Calculated properties

r2SCAN molecular dynamics predicts that one impact of a neutral 15 eV Ar atom on F-terminated Si(100)-(2×1) (one F per dimer atom) (incident along the normal, aimed at a point 0.1 Å from the highest atom, which is F, on a line that passes 0.11 Å from F 1.5 Å above the top and 0.60 Å from Si at the top, slab at 0 K, depths below the host's highest atom, negative above it) (remark: the total energy wasn't well conserved; one trajectory, not a mean) has a PE gain (t = 111.6 fs) of 9.44 eV, a PE gain (t = 153.6 fs) of 10.43 eV, a PE gain (t = 237.6 fs) of 8.42 eV, a PE gain (t = 279.6 fs) of 8.80 eV, a PE gain (t = 321.6 fs) of 8.34 eV and a PE gain (t = 399.6 fs) of 7.62 eV.
r2SCAN molecular dynamics gives one impact of a neutral 15 eV He atom on bare W(100) (incident along the normal, on a line that passes 1.46 Å from W at the top and 1.59 Å from W at the top, slab at 0 K, depths below the host's highest atom, negative above it) (remark: one trajectory, not a mean) a PE gain (t = 0.5 fs) of 0.06 eV, a PE gain (t = 2.9 fs) of 0.21 eV, a PE gain (t = 5.4 fs) of 0.62 eV, a PE gain (t = 7.9 fs) of 1.63 eV, a PE gain (t = 10.5 fs) of 4.28 eV and a PE gain (t = 13.6 fs) of 7.01 eV.